ScInO3 in No. 194, neutral Sc vacancy (VSc), 30 atoms/cell by PBEsol => total magnetization of the cell 2.999 Bohr magnetons, highest spin moment of any atom 0.412 Bohr magnetons
Pb5Sn3Se8 in No. 10, neutral Se on the Pb site (SePb) (site 3 of 3), 32 atoms/cell by HSEsol (remark: doubtful) => total magnetization of the cell 2 Bohr magnetons
GeSi11 in No. 5, neutral Si vacancy (VSi) (site 1 of 6), 36 atoms/cell by PBE (remark: doubtful: the moment doesn't fit the electron count, so bands are partly filled on this k-mesh) => total magnetization of the cell 1.334 Bohr magnetons, highest spin moment of any atom 0.095 Bohr magnetons
GaAl5N6 in No. 146, neutral Al vacancy (VAl) (site 3 of 3), 48 atoms/cell by PBE => total magnetization of the cell 3.001 Bohr magnetons, highest spin moment of any atom 0.426 Bohr magnetons
GeSi5N8 in I-4, neutral N vacancy (next to 1 Ge and 2 Si), 28-atom cell by LDA => total magnetization of the cell 0.999 Bohr magnetons, highest spin moment of any atom 0.269 Bohr magnetons
ordered Sn0.5Si0.5C in No. 156, neutral Sn vacancy (VSn) (site 2 of 3), 36 atoms/cell by PBE (remark: doubtful: the moment doesn't fit the electron count, so bands are partly filled on this k-mesh) => total magnetization of the cell 2.247 Bohr magnetons, highest spin moment of any atom 0.209 Bohr magnetons
tetragonal CsAuCl3 perovskite in No. 139, neutral Cu at an interstitial site (Cu_i), 30 atoms/cell by PBE+D3 (remark: doubtful) => total magnetization of the cell 0.279 Bohr magnetons, highest spin moment of any atom 0.066 Bohr magnetons
Ge5Si in No. 8, neutral Si vacancy (VSi), 30 atoms/cell by PBE (remark: doubtful) => total magnetization of the cell 0.182 Bohr magnetons, highest spin moment of any atom 0.020 Bohr magnetons
Y2TaNbO8 in C2, P substituting for O (site 4 of 4), 1 in 16 by r²SCAN+rVV10 => total magnetization of the cell 1 Bohr magnetons, highest spin moment of any atom 0.332 Bohr magnetons
WMoS4 in P-6m2, Sb substituting for Mo, under +2.25% of biaxial strain in the (0001) plane, 25% Sb by PBE (remark: doubtful) => total magnetization of the cell 0.000 Bohr magnetons, highest spin moment of any atom 0.000 Bohr magnetons
Ba2ZrTiO6 in No. 225, neutral interstitial Zr (Zr_i), 30 atoms/cell by PBEsol (remark: doubtful: the moment doesn't fit the electron count, so bands are partly filled on this k-mesh) => total magnetization of the cell 0.653 Bohr magnetons, highest spin moment of any atom 0.093 Bohr magnetons
NbAsO5 in P4/nmm, Mo substituting for As, 1 in 4 by mBJ => total magnetization of the cell 1 Bohr magnetons, highest spin moment of any atom 0.586 Bohr magnetons
Mg3Al2O6 in No. 160, Sb incorporated on the Mg sublattice (SbMg) (site 2 of 3), site fraction 1/12 by PBEsol => total magnetization of the cell 1 Bohr magnetons, highest spin moment of any atom 0.195 Bohr magnetons
LiH2N in No. 5, S incorporated on the N sublattice (SN), site fraction 1/8 by BLYP => total magnetization of the cell 1 Bohr magnetons, highest spin moment of any atom 0.385 Bohr magnetons
InGa2P3 in No. 119, neutral In vacancy (VIn), 30 atoms/cell by r2SCAN => total magnetization of the cell 1.074 Bohr magnetons, highest spin moment of any atom 0.117 Bohr magnetons
monoclinic KO3Cl, neutral Cl vacancy (VCl), 40 atoms/cell by r2SCAN => total magnetization of the cell 1 Bohr magnetons, highest spin moment of any atom 0.299 Bohr magnetons
LuIn2GaO6 in No. 146, neutral Ga vacancy (VGa), 40 atoms/cell by RPBE => total magnetization of the cell 3 Bohr magnetons, highest spin moment of any atom 0.377 Bohr magnetons
Ga5AlP6 in No. 156, neutral P vacancy (VP) (site 5 of 6), 36 atoms/cell by PBE+D3(BJ) (remark: doubtful: the moment doesn't fit the electron count, so bands are partly filled on this k-mesh) => total magnetization of the cell 0.881 Bohr magnetons, highest spin moment of any atom 0.050 Bohr magnetons
orthorhombic BaCl2, Te incorporated on the Cl sublattice (TeCl) (12-fold site), 12.5% Te doping by WC => total magnetization of the cell 1 Bohr magnetons, highest spin moment of any atom 0.763 Bohr magnetons
gamma-Li2BeSiO4, F incorporated on the O sublattice (FO) (site 1 of 2), 12.5% F doping by WC => total magnetization of the cell 1 Bohr magnetons, highest spin moment of any atom 0.270 Bohr magnetons
ordered Mg0.5Zn0.5O in No. 6, Li incorporated on the Zn sublattice (LiZn) (site 1 of 3), site fraction 1/6 by PBE => total magnetization of the cell 0.998 Bohr magnetons, highest spin moment of any atom 0.135 Bohr magnetons
ScGe2SbTe5 in P3m1, Ti substituting for Sc, 1 in 4 by rev-vdW-DF2 => total magnetization of the cell 0.997 Bohr magnetons, highest spin moment of any atom 0.695 Bohr magnetons
MgCdSe2 in P3m1, P substituting for Se (next to 1 Cd and 3 Mg), 12.5% P by PBE (remark: doubtful: the moment doesn't fit the electron count, so bands are partly filled on this k-mesh) => total magnetization of the cell 0.809 Bohr magnetons, highest spin moment of any atom 0.179 Bohr magnetons
nevskite (BiSe), N incorporated on the Se sublattice (NSe) (site 1 of 3), site fraction 1/18 by PBE+D3(BJ) (remark: doubtful: the moment doesn't fit the electron count, so bands are partly filled on this k-mesh) => total magnetization of the cell 0.531 Bohr magnetons, highest spin moment of any atom 0.037 Bohr magnetons
CuAlCr4S8 in I-4m2, Sb substituting for S (next to 3 Cr and 1 Cu), 1 in 16 by RPBE => total magnetization of the cell 22.99 Bohr magnetons, highest spin moment of any atom 2.772 Bohr magnetons
H2CoO2 in No. 12, Fe incorporated on the Co sublattice (FeCo), site fraction 1/10 by vdW-DF => total magnetization of the cell 1.037 Bohr magnetons, highest spin moment of any atom 3.686 Bohr magnetons
ordered Cd0.25Zn0.75S in No. 156, Sb incorporated on the Cd sublattice (SbCd), site fraction 1/4 by PBE (remark: doubtful: the moment doesn't fit the electron count, so bands are partly filled on this k-mesh) => total magnetization of the cell 0.889 Bohr magnetons, highest spin moment of any atom 0.163 Bohr magnetons
ordered Ge1.5Si1.5N4 in No. 146, B incorporated on the Si sublattice (BSi), site fraction 1/6 by PBE (remark: doubtful) => total magnetization of the cell 0.417 Bohr magnetons, highest spin moment of any atom 0.084 Bohr magnetons
SiO2 in No. 182, neutral Si vacancy (VSi), 36 atoms/cell by revPBE+D3 => total magnetization of the cell 4 Bohr magnetons, highest spin moment of any atom 0.559 Bohr magnetons
Na2HCl in No. 166, S incorporated on the Cl sublattice (SCl), -0.8% biaxial strain in the (0001) plane (cubic {111}), 1 in 7 substituted by PW91 => total magnetization of the cell 1 Bohr magnetons, highest spin moment of any atom 0.386 Bohr magnetons
Zn5SSe2Te2 in Cm, neutral Zn vacancy (next to 4 Te), 30-atom cell by WC (remark: doubtful) => total magnetization of the cell 0.091 Bohr magnetons
HfZrSi2O8 in No. 119, Al incorporated on the Si sublattice (AlSi) (site 2 of 2), site fraction 1/6 by PBEsol (remark: doubtful) => total magnetization of the cell 0.483 Bohr magnetons, highest spin moment of any atom 0.030 Bohr magnetons